ZnGa4As4S in R3m was studied in MACE-MPA-0 (machine-learned potential), where its single-crystal elastic constant C44 equals 28.65 GPa, its Poisson's ratio (Hill) equals 0.285, its v<sub>L</sub> (polycrystal) equals 4.750 km s⁻¹, its polycrystalline shear wave velocity equals 2.606 km s⁻¹ and its Debye temperature (elastic) equals 303.9 K.

GaAlSbAs in P1 was studied in DFT-PBEsol, where its threshold energy for strong absorption (10 per micrometer) equals 1.714 eV, its reflectance (589 nm) equals 41.23 %, its n(589 nm) equals 4.331, its extinction coefficient k at 589 nm equals 1.030, its n(193 nm) equals 0.849 and its extinction coefficient k at 193 nm equals 2.389.

A neutral In vacancy (site 2 of 7) in In7NAs6 in R3m (42-atom cell, from the pure elements) was studied in DFT-HSE06 (remark: doubtful: the cell isn't fully relaxed), where its formation energy equals 1.8 eV.

A neutral Ta vacancy (site 2 of 4) in Ta4V2C3 in P3m1 (36-atom cell, from the pure elements) was studied in r²SCAN+SOC, where its formation energy equals 5.0 eV.

A neutral As interstitial in Sc5As3 in P63/mcm (32-atom cell, As-rich) was studied in DFT-r2SCAN, where its formation energy equals -1.5 eV.

Within DFT-r2SCAN, a neutral missing Cl atom (v<sub>Cl</sub>) (site 1 of 3) in BaGdCl<sub>5</sub> in C2/c (28-atom cell) is found to have a net μ<sub>spin</sub> per cell of 27 Bohr magnetons and a largest single-site spin moment (m<sub>max</sub>) of 6.769 Bohr magnetons.

Ti<sub>2</sub>Mo<sub>3</sub>Si<sub>3</sub> in Ibam was studied in DFT-PBEsol, where its DOS within ~0.4 eV of E<sub>F</sub> equals 0.633 states/eV per atom, its VRH shear modulus G equals 119.4 GPa, its VRH Young's modulus equals 302.0 GPa, its Poisson's ratio (Hill) equals 0.265, its v<sub>L</sub> (polycrystal) equals 7.407 km s⁻¹ and its polycrystalline shear wave velocity equals 4.189 km s⁻¹.

Within DFT-PBEsol, the YAuIn(10-10) surface in P-62m (13.2 Å film) is found to have an E<sub>vac</sub> − E<sub>F</sub> of 3.6 eV.

Within HISS, a neutral Y-on-Cu antisite in Y2Ni4CuP3 in P-4m2 (40-atom cell) is found to have a DOS within ~0.4 eV of E<sub>F</sub> of 0.280 states/eV per atom.

Within DFT-PBEsol, a neutral missing C atom (Va<sub>C</sub>) in V<sub>2</sub>CS in R-3m (28-atom cell) is found to have a DOS within ~0.4 eV of E<sub>F</sub> of 0.727 states/eV per atom.

Within DFT-r2SCAN, a neutral missing Hf atom (v<sub>Hf</sub>) (site 2 of 5) in Hf<sub>12</sub>In<sub>3</sub>Ga in P4/mmm (32-atom cell) is found to have a DOS within ~0.4 eV of E<sub>F</sub> of 0.806 states/eV per atom.

Within DFT (LDA), PtCu<sub>4</sub> in I4/m is found to have a DOS within ~0.2 eV of E<sub>F</sub> of 0.331 states/eV per atom.

Ni at the Zn position (Ni<sub>Zn</sub>) (14-fold site) in LaPd<sub>4</sub>Zn<sub>8</sub> in C2/m (1 in 16) was studied in DFT-r2SCAN, where its lattice parameter a equals 10.19 Å, its lattice parameter b equals 8.791 Å, its c-axis lattice parameter equals 5.461 Å and its lattice volume change on a per-atom basis equals -0.720 %.

Within TASK, CsTbS<sub>2</sub> in R-3m is found to have a calculated VBM–CBM gap of 0.0 eV.

Ba<sub>3</sub>IrO<sub>7</sub> in P4/mbm was studied in DFT-HSE06 (remark: doubtful: it includes the strain energy of another functional's geometry), where its E<sub>form</sub> equals -1.7 eV/atom.

Within DFT-r2SCAN, the Ti<sub>5</sub>Ru<sub>6</sub>As(001) surface in Immm (12.9 Å film) is found to have an average nearest-neighbour interatomic distance of 2.573 Å, a slab thickness between the outermost nuclei of 11.00 Å and a minimum nearest-neighbour distance of 2.465 Å.